{"formula": "Sr2InSi", "sg": "No. 38", "xc": "HSEsol", "volume [Å³/atom]": 31.1}